Computed values

formula & space group & system & theory & remark & result \\
\hline
GaAlAs2 & C222 & neutral As vacancy (site 2 of 2), 24-atom cell, from the pure elements & PBE & - & ΔE$_f$ 3.4 eV \\
SnZn$_4$SiO$_8$ & I$\bar{4}$ & neutral Zn vacancy, 28 atoms per supercell & HSE06 & - & calculated largest eigenvalue gap in the neighborhood of the Fermi level 2.410 eV; calculated highest occupied to lowest unoccupied eigenvalue gap 0.423 eV; M$_{tot}$ per cell 2 μ_B; maximum local spin moment 0.657 μ_B \\
SnTaBa$_2$O$_6$ & Fm$\bar{3}$m & - & r2SCAN & - & density of states within about 0.4 eV of the Fermi energy 0.169 states/eV per atom \\
NbC (columbium carbide) & P6$_3$/mmc & (10$\bar{1}$0) slab, 12.8 Å thick layer & LDA & - & density of states within about 0.2 eV of the Fermi energy 0.499 states/eV per atom \\
Ni$_2$Pd & P$\bar{3}$m1 & (10$\bar{1}$0) slab, 6.9 Å thick layer & PBE & - & work function 4.8 eV \\
zinc-blende BiTl & - & (110) slab, 12.4 Å thick layer & LDA & - & work function 4.5 eV \\
Ni$_2$GeSi & Pmn2$_1$ & (010) slab, 15.7 Å thick layer & PET-OMat-S (machine-learned potential) & - & surface energy γ 1.5 J m⁻² \\
Ge$_2$SbScSe$_5$ & P3m1 & isolated sheet, 1 monolayer & rev-vdW-DF2 & doubtful & EA 4.3 eV \\
scheelite-type PbWO4 & I41/a & (001) surface, 6.0 Å film & PET-OMat-S (machine-learned potential) & - & surface energy γ 0.2 J m⁻² \\
RbTi2CP & P4mm & - & PET-OMat-S (machine-learned potential) & - & second-order elastic constant C$_{44}$ 4.62 GPa; Voigt-Reuss-Hill Poisson ratio ν$_{VRH}$ 0.347 \\
Sn$_3$Se$_2$S$_2$O$_2$ & - & isolated sheet & r2SCAN+D3(BJ) & - & mixing enthalpy ΔH$_{mix}$ with respect to Sn$_3$Se$_4$S$_2$ and Sn$_3$S$_2$O$_4$ in the same 2D structure 29.02 meV/atom \\
Cu$_3$AsSe$_4$ & I$\bar{4}$2m & - & PBEsol & - & density of states within about 0.4 eV of the Fermi energy 0.392 states/eV per atom \\